Computed values

When the (10-10) surface of NiAs-type VP (space group P63/mmc) (5.3 Å film) is calculated with MACE-MPA-0 (machine-learned potential), the surface energy is 1.57 J/m^2.

We ran PBE+D3(BJ) on the (11-20) surface of Al4P3As (space group R3m) (9.8 Å film) (remark: doubtful: it includes the strain energy of another functional's geometry) and found that its surface energy is 1.08 J/m^2.

When the (10-10) surface of AgHF$_{2}$ (silver hydrogen fluoride) (space group R-3m) (6.7 Å thick film) is calculated with SevenNet-l3i5 (machine-learned potential), the surface energy is 0.24 J/m^2.

We ran MACE-MPA-0 (machine-learned potential) on a Cu$_{2}$InGaO$_{4}$(11-20) slab (space group P-3m1) (6.3 Å thick film) and found that its surface energy is 0.64 J/m^2.

When a Ti$_{3}$Ag(111) slab (space group Pm-3m) (11.7 Å thick film) is calculated with SevenNet-l3i5 (machine-learned potential), the surface energy is 1.00 J/m^2.

When a ZnInAlO$_{4}$(11-20) slab (space group R3m) (8.2 Å thick film) is calculated with GGA-PBE, the surface energy is 1.02 J/m^2.

When an ordered GaP$_{0.5}$As$_{0.5}$(100) slab (space group Pmn2$_{1}$) (7.9 Å thick film) is calculated with GGA-PBE, the surface energy is 0.54 J/m^2.

Experimentally, Fe (Im-3m) has a mean surface energy of 2.17 J/m². When the (001) surface of Fe (iron) (space group Fm-3m) (15.3 Å thick film) is calculated with PET-MAD-S 1.6 (machine-learned potential), the surface energy is 3.62 J/m^2.